Computed values

With DFT-PBEsol, we obtain for monoclinic Al3InN3Sb (Cm) a cell volume per atom of 15.7 Å^3/atom.

Calculations on Ru3RhCo6 (P3m1) (+4.5% uniaxial strain along [1-100]) with DFT-HSE06 yield an electronic DOS in a window of about ±0.2 eV centered on the Fermi energy of 0.462 states/eV per atom, a spin polarisation in the vicinity of the Fermi level of -16.80 % and a max. atomic spin moment ms of 2.228 μ_B.

With r2SCAN+D3(BJ), we obtain for monoclinic C6H2Cl2O4 (P21/c) (-2% (001) biaxial strain) a computed Eg^dir of 1.096 eV.

With HSE06+D3, we obtain for monoclinic CBr3F3Ge (C2/m) (cell parameters taken from CCl3F3Ge) an electron band mass of 1.44 m_0.